formula, space group, case, functional, remark, result, measured
Al3 Ni1 Pt1, P3m1, -, MS0, -, electronic DOS in a window of about ±0.2 eV centered on the Fermi energy 0.200 states/eV per atom, -
Se5 Ta2, Pmmn, -, r²SCAN+D3(BJ), -, formation enthalpy -0.5 eV per atom, -
Hf3 O18 Si3 Y4, Cm, lattice parameters set to Y4Hf3Ti3O18 values, PBEsol, doubtful, me* 0.98 m_0, -
C3 N4 Zr7, R-3m, "-1.5% [11-20] uniaxial strain, lateral dimensions fixed", r2SCAN, -, electronic DOS in a window of about ±0.4 eV centered on the Fermi energy 0.255 states/eV per atom; energy difference ΔE with respect to the unstrained lattice 4.526 meV atom⁻¹; stress along the uniaxial loading direction (positive for tension) -7.567 GPa, -
Co2 Ni1 Ru1, Cm, "+0.75% shear, axes [100] and [010]", PBEsol, -, mean nearest-neighbour (NN) spacing 2.465 Å; minimum first-shell distance around Ru 2.492 Å; distance from Ru to its farthest first-shell neighbor 2.548 Å, -
Ba1 Cu2 P2, I4/mmm, -, PBEsol, -, electronic DOS in a window of about ±0.2 eV centered on the Fermi energy 0.476 states/eV per atom, -
Cr1 H1 O3 Sr2, Immm, -, r2SCAN, not the ground state, "aggregate compressional wave velocity VP 6.561 km/s; speed of sound (shear waves, polycrystal) 3.850 km/s; Debye temperature from elastic constants 543.6 K", -
α-boron, R-3m, -, PBEsol, -, calculated Eg 1.3 eV, B (phase not stated): band gap 1.55 eV (298 K)
LiGaTe2, I4/mcm, -, PBEsol, -, electronic DOS in a window of about ±0.2 eV centered on the Fermi energy 0.081 states/eV per atom, -
Al4BSb5, I-4m2, -, r²SCANh, -, calculated Eg 0.9 eV, -
2H-silicon carbide, P6_3mc, initial structure: wurtzite, r2SCAN, -, energy relative to the P63mc phase 4.20 meV atom⁻¹, -
Ba1 O6 Sc2 Sr2, I4/mmm, -, PBEsol, -, mean atomic volume 15 Å³ per atom, -
Cd3 Hg1 Se2 Te2, Amm2, -, r2SCAN, -, formation enthalpy -0.5 eV per atom, -
Ba2LuO3F, P4/nmm, -, BLYP+D3, -, calculated Eg (direct) 3.482 eV, -
O4 Pb2 V1, I4/mmm, -, PBEsol, doubtful: the cell is unstable against strain in DFT, elastic stiffness c11 247.0 GPa; elastic stiffness c12 110.8 GPa; elastic stiffness c13 98.71 GPa; elastic stiffness c33 199.3 GPa; elastic stiffness c44 -188.2 GPa, -
Ag2AuSb4, C2/m, -, HISS, -, electronic DOS in a window of about ±0.2 eV centered on the Fermi energy 0.420 states/eV per atom, -
Co3 Fe5 Ni1 Pt1, P4mm, -0.5% axial strain in the [110] direction, PBEsol, -, electronic DOS in a window of about ±0.2 eV centered on the Fermi energy 0.865 states/eV per atom; degree of spin polarisation around EF -60.63 %; maximum spin magnetic moment on a single atom 2.721 μ_B; energy difference ΔE with respect to the unstrained lattice 0.143 meV atom⁻¹; stress along the uniaxial loading direction (positive for tension) -0.825 GPa, -
C1 Cr1 N2 V2, Fmmm, +0.5% (001) biaxial strain, PBEsol, -, magnetization M 0.0 Bohr magnetons per atom, -
Fe2 Mn5 Pt3, P4/mmm, lattice parameters set to Mn5Fe2Ni3 values, r2SCAN, -, magnetization M 2.1 Bohr magnetons per atom, -
cerium bromide, Cmcm, -, rev-vdW-DF2, -, mean atomic volume 30 Å³ per atom, -
Cl2 Pb1 S1 Sr1, P2/m, -, LDA, -, calculated Eg 2.2 eV, -
ordered Sn0.75Ge0.25O2, C222, -, HSE06, -, mean atomic volume 13 Å³ per atom, -
Pd3Zn2In, P4/mmm, -3.6% uniaxial strain along [100], LDA, -, electronic DOS in a window of about ±0.2 eV centered on the Fermi energy 0.308 states/eV per atom, -
Ga1 Pd1 Rh1 Ti1, F-43m, lattice parameters set to MnRhPdGa values, LDA, -, electronic DOS in a window of about ±0.2 eV centered on the Fermi energy 0.853 states/eV per atom; mean Fermi velocity ⟨vF⟩ 2.676 10⁵ m/s, -
BaHfSb2O8, C2/m, +0.75% biaxial strain in the (001) plane, LMBJ, doubtful, orientationally averaged effective hole mass (harmonic average) 6.551 m_0, -
Hf3 Nb3 Pt2, Pmm2, -, r2SCAN, -, distance from Nb to its farthest first-shell neighbor 3.242 Å, -
H6 Ir1 La1, R-3m, -, PBEsol, -, "elastic stiffness c33 118.2 GPa; elastic stiffness c44 43.79 GPa; maximum phonon frequency at Γ (simulation cell) 2081 1/cm; Hill-averaged Poisson ratio 0.233; aggregate compressional wave velocity VP 4.238 km/s; speed of sound (shear waves, polycrystal) 2.502 km/s", -
W3MoO12, I4mm, at 3 GPa, PBEsol, -, mean atomic volume 14 Å³ per atom, -
As1 K1 Se1 Te1, R3m, -, RPA@r²SCAN, -, formation enthalpy -0.5 eV per atom, -
Cu1 In2 Pd2, I4/mmm, -, PBEsol, -, mass per unit volume 10.19 g/cm3; mean nearest-neighbour (NN) spacing 2.714 Å; lattice constant a 3.394 Å; c 14.32 Å; ⟨d⟩ from the Pd site to its 12 NNs 2.901 Å, -
Ba3 Bi4 Cu2 Mg2, P-3m1, -2% (0001) biaxial strain, HSE06, -, calculated Eg (direct) 0.532 eV, -
TiAlMo5, Fmm2, at 1.5 GPa, HSE12, -, electronic DOS in a window of about ±0.2 eV centered on the Fermi energy 0.462 states/eV per atom, -